Na4Pd2TeSe2S (201) (space group Cm) / r²SCAN+rVV10 / surface energy 0.46 J/m²
L12 Pt3Ga (space group Pm-3m), (211) surface / DFT (r2SCAN) / surface energy 1.80 J/m²